cubic perovskite YAlO3 [Pm-3m] / PBE0 / computed min. direct gap 5.818 eV
Mg3ZnO4 [Pm-3m], -3% uniaxial strain along [111] / HSE06 hybrid DFT / computed min. direct gap 5.289 eV
rutile SnO2, +1.2% uniaxial strain along [001] / QSGW / computed min. direct gap 3.814 eV; vs measured: unstrained SnO2 (rutile, P42/mnm): band gap = 3.7 eV (0 K)
InAl4P3Sb2 [#160] / SCAN0 / computed min. direct gap 2.034 eV
GeSi5 [#44], at 2 GPa / HSE06 hybrid DFT / computed min. direct gap 1.642 eV
CsHS3 [#4] / HSE06 hybrid DFT / computed min. direct gap 3.124 eV / G_VRH 4.12 GPa / isotropic Young's modulus in the Voigt–Reuss–Hill (VRH) scheme 10.45 GPa / Hill-averaged Poisson ratio 0.266 / longitudinal wave speed c_L in a polycrystal 2.244 km/s / aggregate shear-wave velocity V_S 1.266 km/s
LiVF6 [C2/m], +2.4% uniaxial strain along [001], other dimensions held / DFT (PBEsol) / computed min. direct gap 3.117 eV
CsKH4N2 [#6] / r2SCAN meta-GGA / computed min. direct gap 2.389 eV
Au2SnSSe2 [#36], on the lattice of Ag2SnSSe2 / r²SCAN+D3(BJ)-ATM (remark: doubtful: the gap is so narrow that the bands may be crossed or inverted) / computed min. direct gap 0.188 eV
Y2In2GaN5 [#166] / r²SCANh / computed min. direct gap 2.475 eV
AuRhO2 [#194] / DFT-LDA / computed min. direct gap 0.952 eV
Al3As2P [Imm2] / HSE06 hybrid DFT / computed min. direct gap 2.318 eV
Cd3HgSe4 [R3m], on the lattice of Cd3HgS4 / HSE06 hybrid DFT / computed min. direct gap 1.129 eV
Pb2ZnSnSe4 [#166], on the lattice of Pb2CdSnSe4 / r2SCAN meta-GGA / computed min. direct gap 0.333 eV
LiPbNO [#160], on the lattice of LiGeNO / rSCAN / computed min. direct gap 0.324 eV
Cu2SiO3 [#36] / HISS / computed min. direct gap 3.698 eV